When rhombohedral LiHg5O3F5 [R3m, #160] (on the lattice of LiCd5O3F5) is calculated with LDA (remark: doubtful), the DOS within ~0.4 eV of EF is 0.123 states/eV per atom. We ran PBE on LiGaSn2As4 [I-4] (at 3 GPa) and found that its unit cell dimension a is 5.818 Å, its unit-cell edge length c is 11.79 Å, its density ρ is 5.109 g/cm³, its nearest-neighbor distance averaged over all atoms is 2.473 Å and its mean distance between the gallium site and the 4 closest atoms is 2.471 Å.